According to r2SCAN on r2SCAN+rVV10 geometries, a surface Ir atom (bonded to 9 Ir, and to C and Co of the adsorbate; level with the adsorbate-free surface's top heavy atom) beside intact adsorbed CoCp(CO)2 on bare Ir(111) (coverage 0.98 per nm²) (remark: partly dissociated, with a bond stretched by over 18%; at best metastable, as a reacted form is lower) has an Ir Bader charge (ground state) of -0.04 e and an atoms-in-molecules (AIM) charge on Ir with the core vacancy present and its charge counted of -0.20 e.